Computed values

Crystal; Case; Theory; Remark; Highest occupied level relative to that of the polar Pca2_1 film, aligned at the anions [eV]; Conduction band minimum relative to that of the polar Pca21 film (aligned at the anions) [eV]
HfO2:Ti (Pca2₁, Ti on 12.5% of cation sites); film constrained in plane to the (001) net of the polar phase, biaxially strained by 0%, own lowest-energy orientation, alloy modeled by one Hf28Ti4O64 SQS; HSE06 on r2SCAN+rVV10 geometries; not checked against measurements; 0.00; 0.00
t-phase HfO2 (P42/nmc) with 6.25% Gd (cation-site basis) and 1.56% compensating O vacancies (O-site basis); film constrained in plane to the (111) net of the polar phase, biaxially strained by -1%, own lowest-energy orientation, alloy modeled by one Hf30Gd2O63 SQS; HSE06 on r2SCAN+rVV10 geometries; "not checked against measurements; the tetragonal cell is distorted, and is tetragonal only on average; 4f levels left out"; -0.04; 1.05
Ti-doped t-ZrO2 (P42/nmc, 12.5% Ti on cation sites); film constrained in plane to the (111) net of the polar phase, biaxially strained by +2%, own lowest-energy orientation, alloy modeled by one Zr28Ti4O64 SQS; HSE06 on r2SCAN+rVV10 geometries; "not checked against measurements; the polar phase is strongly distorted; the tetragonal cell is distorted, and is tetragonal only on average"; -0.04; 0.03
ZrO2:Ce (Pca2₁, Ce on 6.25% of cation sites); film constrained in plane to the (001) net of the polar phase, biaxially strained by +3%, own lowest-energy orientation, alloy modeled by one Zr30Ce2O64 SQS; HSE06 on r2SCAN+rVV10 geometries; not checked against measurements; -0.01; 0.06